First-principles data

FeB-type HfSi (Pnma), (001) surface, 5.2 Å film by DFT (PBE) -> calculated energy band gap 0.0 eV
WMo2S6 (Cm) by PBE+D3(BJ) -> calculated energy band gap 0.8 eV